Computed values

When LiCuO2 (space group R-3m, No. 166) is calculated with r2SCAN, the mass density is 4.97 g cm⁻³, the energy relative to competing phases is 20 meV per atom and the cohesive energy (E_coh) is 4.05 eV atom⁻¹.